Calculated properties

single Ru atom on freestanding monolayer 1H-TaS₂ with an O_S substitutional defect in the upper face
functional: r2SCAN+rVV10 on rev-vdW-DF2 geometries
remark: this method missed its lab check; noisy, as this method makes the sheet falsely magnetic
E_sheet + E_free atom − E_sheet+atom at the most stable site: 5.91 eV
energy of the transition state for crossing the sheet, with the free atom as zero: -2.17 eV
energy change from an adatom on the pristine sheet to the most stable site: -1.48 eV
transition-state energy of through-layer migration, adatom on the pristine layer as reference: 2.27 eV